Computed values

We ran PBEsol on monoclinic SrLaO4 (010) [Cm] (8.1 Å thick film) and found that its electronic density of states near the Fermi level (within about 0.2 eV) is 1.065 states/eV per atom.
We ran rev-vdW-DF2 on monoclinic SrZn2Sn2 (100) [P21/m] (18.7 Å thick film) (remark: doubtful: it includes the strain energy of another functional's geometry) and found that its surface energy γ is 0.64 J/m^2.
When CuAl5 [P4/mmm] is calculated with LDA, the electronic density of states near the Fermi level (within about 0.2 eV) is 0.365 states/eV per atom.
We ran LDA on orthorhombic Mg5In (100) [Amm2] (9.7 Å thick film) (remark: doubtful) and found that its electronic density of states near the Fermi level (within about 0.2 eV) is 0.442 states/eV per atom.
We ran PBEsol on tetragonal TaPt2 (001) [I4/mmm] (8.4 Å thick film) and found that its electronic density of states near the Fermi level (within about 0.2 eV) is 0.785 states/eV per atom.
We ran r2SCAN on a neutral P vacancy in Ga4PAsSb2 [R3m] (32-atom cell, from the pure elements) (remark: doubtful: a label or description may not fit the structure that was computed) and found that its defect formation energy is 2.69 eV.
When a neutral vacancy on the Bi sublattice in tetragonal LiBaBi [P4/nmm] (24-atom simulation cell) is calculated with HSE06 (remark: doubtful), the total spin moment ms of the cell is 0.500 μB and the maximum site-projected spin moment is 0.009 μB.
We ran PBEsol on a neutral La interstitial in LaAgCuGe2 [I-4m2] (25-atom cell, from the pure elements) and found that its defect formation energy is 4.07 eV.
When IrNi5Zn6 [Cmmm] is calculated with LDA (remark: doubtful: it includes the strain energy of another functional's geometry), the formation enthalpy is -0.30 eV/atom.
We ran HSE06 on neutral antisite Mo on the Al sublattice (next to 9 Al and 3 Mo) in triclinic MoCuAl10 [P-1] (pure-element reservoirs, 36-atom supercell) (remark: doubtful: it includes the strain energy of another functional's geometry) and found that its defect formation energy is 0.23 eV.
When a neutral Sn vacancy in Ti2Ir2Sn [P4/mbm] (30-atom cell) is calculated with HSE06, the electronic density of states near the Fermi level (within about 0.4 eV) is 0.370 states/eV per atom.
We ran HSE06 on tetragonal MoSi [P4/nmm] and found that its electronic density of states near the Fermi level (within about 0.4 eV) is 0.277 states/eV per atom.
When the (100) surface of HgZn2Te3 [I-4m2] (6.6 Å film) is calculated with HSE06, the ionisation energy is 5.51 eV.
When a 2D sheet of rhombohedral GeTiTe3 [R-3] (1L) is calculated with rMS-RPBEl, the magnetization M is 0.11 μB/atom.
When a neutral Pt-on-Pd antisite in PtPdF5 [C2/c] (28-atom cell, from the pure elements) is calculated with PBEsol, the defect formation energy is 0.81 eV.
We ran r2SCAN on neutral antisite Cu on the Au sublattice in tetragonal PtAu2Cu4 [I4/mmm] (28-atom simulation cell) and found that its electronic density of states near the Fermi level (within about 0.4 eV) is 0.319 states/eV per atom.
We ran r2SCAN+SOC on Sr on the La site (site 2 of 2) in tetragonal La5GaTe8 [I-4] (1 out of 10) (remark: doubtful: it includes the strain energy of another functional's geometry) and found that its ΔE_sub is 1.01 eV.
We ran PBEsol on tetragonal La2Pd2Te (100) [P4/mbm] (3.9 Å thick film) and found that its computed band gap Eg is 0.00 eV.
We ran PBEsol on monoclinic CaBi2O4 [C2/m] and found that its B0 is 54 GPa.
We ran HSE06 on a neutral vacancy on the vanadium sublattice in monoclinic NbV2Ga2 [C2/m] (30-atom simulation cell) and found that its electronic density of states near the Fermi level (within about 0.4 eV) is 0.449 states/eV per atom.
When the (100) surface of YbCeSe3 [Cmcm] (6.0 Å film) is calculated with HSE06, the computed band gap Eg is 0.43 eV.
We ran PBEsol on a slab model of the (001) surface of Rh2B (around 8 angstroms thick, outermost rhodium swapped out for ruthenium) and found that its electronic density of states near the Fermi level (within about 0.2 eV) is 1.159 states/eV per atom.
We ran HSE06 on the (110) surface of RuCo4Ni3 [Pmm2] (6.1 Å film) and found that its computed band gap Eg is 0.00 eV.
We ran HSE06 on cubic TiV2Mo (110) [F-43m] (8.6 Å thick film) and found that its computed band gap Eg is 0.00 eV.
We ran HSE06 on Hg on the Au site in tetragonal PdAuAgCu [P4mm] (1 out of 8) (remark: doubtful: it includes the strain energy of another functional's geometry) and found that its ΔE_sub is 0.20 eV.
When RuRh4Al5 [P4/mmm] is calculated with PBEsol, the electronic density of states near the Fermi level (within about 0.4 eV) is 0.273 states/eV per atom.
We ran r2SCAN+D3(BJ) on a 2D sheet of monoclinic vanadium(III) chloride [C2/m] (1L) (remark: doubtful) and found that its energy of cleavage is 0.22 J/m^2.
We ran HSE06 on orthorhombic MgVO3 [Cmcm] and found that its computed band gap Eg is 4.06 eV.
We ran r2SCAN on hexagonal IrCu3 (10-10) [P63/mmc] (9.0 Å thick film) and found that its electronic density of states near the Fermi level (within about 0.2 eV) is 0.896 states/eV per atom.
When a neutral Na vacancy (next to 3 S and 3 Se) in Na2Nb2Se3S [P3m1] (32-atom cell) is calculated with AM05 (remark: doubtful), the total spin moment ms of the cell is 0.042 μB and the maximum site-projected spin moment is 0.009 μB.
We ran PBEsol on tetragonal manganese disilicide [I4/mmm] and found that its magnetization M is 0.30 μB/atom.
When tetragonal FeRhCu2 (100) [I-4m2] (3.7 Å thick film) is calculated with HSE06, the electronic density of states near the Fermi level (within about 0.2 eV) is 0.284 states/eV per atom and the maximum site-projected spin moment is 3.595 μB.